According to HISS, N on O's site with added H near the interface of amorphous Al2O3 on amorphous InGaZn4O7 (6.4 Å into the amorphous InGaZn4O7 from interface 1) (remark: one site in one model; includes a wider rearrangement of the stack; its depth differs with its charge; the same calculation in HSE06 missed its lab check) has a (+4/+3) charge transition level above the VBM of amorphous InGaZn₄O₇ of 1.26 eV and a (+3/0) charge transition level above the VBM of amorphous InGaZn₄O₇ of 1.81 eV.

At the r2SCAN level, single-layer SnSe with the SnS-type structure (+2% armchair strain, transverse lattice parameter fixed, optimized from a polar starting geometry) (remark: not checked against measurements) shows a 2D stress in the armchair direction (tensile positive) of 0.27 N/m and an in-plane 2D stress along zigzag (negative if compressive) of 0.33 N/m.

At the r2SCAN+rVV10 level, polar orthorhombic (Pca21) Hf0.5Zr0.5O2 with Gd on 12.5% of the cation sites and compensating vacancies on 3.12% of the O sites (stress-free, one quasi-random Hf14Zr14Gd4O62 cell) shows an average QTAIM atomic charge of Gd of 2.21 e, an average QTAIM atomic charge of Hf of 2.72 e, an average QTAIM atomic charge of Zr of 2.68 e and an average QTAIM atomic charge of O of -1.36 e.

At the r2SCAN level, polar orthorhombic (Pca21) Hf0.5Zr0.5O2 with Y on 6.25% of the cation sites and compensating vacancies on 1.56% of the O sites ((111) film at +2% biaxial strain, one quasi-random Hf15Zr15Y2O63 cell, uniform polarization reversal with the polar and spacer layers swapping roles) (remark: not checked against measurements) shows a polarisation switching barrier of 26.5 meV per formula unit, a ΔE(reversed − initial), same dopant site occupancy of 7.4 meV per formula unit and a half the switched polarization along c of 40.4 μC/cm2.

According to rev-vdW-DF2, the reaction Co(acac)3(g) + 2 SiHCl3(g) + 3/2 H2(g) → CoSi(s) + SiCl4(g) + 6 C2H4(g) + 3 CO2(g) + 2 HCl(g) (acac: acetylacetonate) (remark: this method missed its lab check, putting depositions too far uphill) has a ZPE-uncorrected reaction energy (electronic energies only) of 4.40 eV, a ΔG_rxn (200 °C, each gas at 1 bar) of -1.52 eV, a ΔG_rxn (300 °C, each gas at 1 bar) of -2.69 eV and a ΔG_rxn (400 °C, each gas at 1 bar) of -3.83 eV.

At the DLPNO-CCSD(T)/CBS//B3LYP-D4 plus ωB97M-V/SMD solvation level, GeH(SiH₃)(OH)–SiH₃ + H2O (aqueous Ge–Si cleavage, SiGe cluster model) (direct pathway with no adduct intermediate, in pure water, 3 extra water molecules treated explicitly) (remark: this method missed its lab check; ωB97M-V's barriers for Ge and SiGe are far above those from measured etch rates) shows a Gibbs free energy of activation ΔG‡ at 25 °C for the greatest climb from the reactants or any previously reached minimum of 183.2 kJ/mol and a log10 k (Eyring, per bond, k in s⁻¹, 25 °C, pure water) of -19.3.

According to r2SCAN-D4//ωB97X-D3(BJ), the gas-phase ion-pair formation e⁻ + FeCp(SiH3)(CO)2 → FeCp(CO)2⁺ + SiH3⁻ + e⁻ (remark: not checked against measurements; the double hybrid and the other functionals disagree) has a thermodynamic threshold energy at 0 K of 8.65 eV.

According to transition-state theory on rev-vdW-DF2//r2SCAN+rVV10, the reaction HfCp(NMe2)3 → Hf(C5H5)(NMe2)2* + NMe2* (HfCp(NMe2)3 = (cyclopentadienyl)tris(dimethylamido)hafnium) on bare TiN(100) (1.16 nm² cell, gas at 10 Pa) (remark: this method missed its lab check on sticking probabilities; a higher saddle may lie on the way; crowded by its periodic images) has an Arrhenius activation energy of the surface reaction starting from the adsorbed state at 250 °C of 0.87 eV, a log10 of the forward rate constant from the adsorbed state (s⁻¹) at 250 °C of 4.3, a log10 of the backward rate constant (s⁻¹) at 250 °C of 2.6 and a log10 of the forward rate per site in s⁻¹ at 250 °C, ignoring the reverse reaction of -0.1.

At the CCSD(T)//ωB97X-D3(BJ) level, the gas-phase dissociation ZnH(SMe) → Zn(SMe) + H (remark: not checked against measurements) shows a bond dissociation energy D_0 of 3.34 eV.

According to r2SCAN+rVV10, polar orthorhombic (Pca21) Hf0.5Zr0.5O2 with Sc on 6.25% of the cation sites and compensating vacancies on 1.56% of the O sites ((001) film at +2% biaxial strain, one quasi-random Hf15Zr15Sc2O63 cell, single domain, axis 1 the long one and 3 along the polarization as counted from fluorite) (remark: not checked against measurements) has a 33 component of the piezoelectric stress tensor e of -1.93 C/m², a 31 component of the piezoelectric stress tensor e of -2.58 C/m², a 32 component of the piezoelectric stress tensor e of -1.78 C/m², a 15 component of the piezoelectric stress tensor e of -0.49 C/m² and a 24 component of the piezoelectric stress tensor e of 0.49 C/m².

According to r2SCAN+rVV10, the band of the Si-H stretch of SiH bonded to Ge and two Si (one mode per cell) at the reacting site after the step SiH2Cl* → SiH* + HCl(g) (at two bonded surface atoms (Ge-SiH2Cl and Ge-H)) on (110)-oriented silicon with hydrogen surface termination outside the reaction site (1.3 nm² surface cell) (remark: the product may have lower forms) has a bond length averaged over the stretching bonds of 1.495 Å and a Cartesian harmonic force constant k coupling the two atoms along their bond of 15.8 eV/Å².

According to RPBE on rescaled r2SCAN geometries, Br bound to a monovacancy in molybdenum (Mo) (#229) (Br coordinated by 14 Mo, vacancy formation energy included, Br referenced to gas-phase Br₂) (remark: not checked against measurements) has a heat of solution without zero-point correction of 3.51 eV and a dissolution energy with r2SCAN zero-point correction of 3.51 eV.

At the HSE06 on r2SCAN geometries level, an O atom (bonded to 2 In and 2 Zn; 2.95 Å from the defect) at interstitial H (charge -1; as a hydroxyl; nearest metals Ga at 2.2 Å, Zn at 2.2 Å, Ga at 2.5 Å, Zn at 2.6 Å and In at 3.1 Å) in non-crystalline In–Ga–Zn oxide with [In]:[Ga]:[Zn] = 4:2:3 (remark: such values missed their lab check; a learned potential made the glass; metals trap two of the electrons, and in HSE06 such forms are almost never as stable as charge +1; includes a lasting rearrangement of the glass) shows a C_Q(¹⁷O) of -2.66 MHz.

According to PBEsol, the band of the bend of OH bonded to Hf and Zr (the highest in wavenumber of 3 such; one mode per cell) at the reacting site after the step O-H* + HfCl4 → O-HfCl3* + HCl on hydroxylated m-ZrO₂(-111) with 4.5 bridging OH/nm² (1.3 nm² surface cell) (remark: such values missed their lab check in r2SCAN+rVV10; the product may have lower forms) has a harmonic vibrational wavenumber ν̃ of 727 cm-1.

According to PBE0-D3(BJ)//ωB97X-D3(BJ), the gas-phase bond fission of CClBrI₂ yielding CClBrI + I (remark: not checked against measurements) has a bond dissociation energy D_0 of 1.52 eV.

At the HSE06 level, tetragonal (P42/nmc) ZrO2 with La on 3.12% of the cation sites, Gd on 3.12% of the cation sites and compensating vacancies on 1.56% of the O sites (stress-free, one quasi-random Zr30LaGdO63 cell) (remark: not checked against measurements; 4f levels left out) shows a computed bandgap (counting any defect levels) of 5.7 eV.

According to r2SCAN+rVV10//rev-vdW-DF2, the reaction Ni(cyclo[C(CHCH3)CHCHCHCH])(EtCp)* → Ni(EtCp)* + cyclo[C(CHCH3)CHCHCHCH]* on Ni(111) (remark: this method puts whole depositions too far uphill; its magnetic state may differ from rev-vdW-DF2's) has an energy of reaction with all species adsorbed separately of -0.16 eV.

According to G0W0@r2SCAN + r2SCAN relaxation energies, lanthanum-site tin in A-type lanthanum sesquioxide (remark: r2SCAN misplaces the host's 4f levels; the host's gap may be too narrow; not converged with the cell's size; not checked against measurements) has a charge-state transition level (-/+) referenced to the VBM of 2.97 eV.

At the rev-vdW-DF2//r2SCAN+rVV10 level, the removal of one surface atom as H2O(g) on hydroxylated α-Al2O3(0001), with 15.3 bridging OH per nm², after adsorbing 2.9 HF per nm² (1.37 nm² cell) (remark: not checked against measurements; a rebuilt layer, which a real surface needn't reach; an upper bound) shows a minimum removal energy over the sites sampled, any ligands coming from the surface of 0.65 eV.

According to RPBE//r2SCAN+rVV10, the reaction N(surface) + 3/2 Cl2(g) → 3 Cl(surface) + 1/2 N2(g) on rearranged form of bare β-Si3N4(0001), after replacing 4.0 N per nm² by 3 Cl each (1.50 nm² cell) (remark: not checked against measurements; a rebuilt layer, which a real surface needn't reach; its edge-sharing tetrahedra may be unusually reactive) has an average ΔE of reaction over the coverage range from zero to the present coverage of -4.42 eV.

According to CCSD(T)//ωB97X-D3(BJ), the gas-phase dissociative ionization e⁻ + GaClBr2 → GaClBr⁺ + Br + 2 e⁻ (remark: not checked against measurements) has a thermodynamic threshold energy at 0 K of 11.49 eV.

At the r2SCAN + T-matrix and Boltzmann transport level, Sb on Mg's site in MgO (Fm-3m) (charge +3, no free-carrier scattering, 1e20 defects/cm³) (remark: this method missed its lab check on dopants that give free carriers; the defect's scattering is probably a little low) shows a 300 K lattice thermal conductivity with phonon MFPs boundary-limited to 20 nm of 15.1 W/mK, a 300 K lattice thermal conductivity with phonon MFPs boundary-limited to 100 nm of 22.2 W/mK and a 300 K lattice thermal conductivity with phonon MFPs boundary-limited to 1000 nm of 29.0 W/mK.

At the PBEsol on r2SCAN geometries level, Sc on Al's site at the antiphase boundary on (110) in RhAl (Pm-3m) (with a shift of 1/2[1-11], after sliding sideways from the ideal structure) (remark: not checked against measurements) shows an E_seg at the site nearest the fault plane, negative for binding of -0.027 eV.

According to LDA, wurtzite AlN with Ge on 18.8% of the cation sites and compensating vacancies on 6.25% of the cation sites (stress-free, one quasi-random Al36Ge9N48 cell) has a c-axis longitudinal speed of sound under open-circuit conditions of 9.57 km s⁻¹.